1. single V atom on S-deficient freestanding monolayer 1T-HfS2, one S atom removed from the top surface, where it lands from below: r²SCAN+rVV10 (remark: the spin state depends on the k-mesh) V magnetic moment (Hirshfeld) 0.83 μB, net magnetic moment (spin) 1 μB